First-principles data

Formula  Symmetry  Theory  Mean distance from the Sb site to its 4 nearest neighbours [Å]
monoclinic GaAl2P2Sb  #8  PBEsol  2.624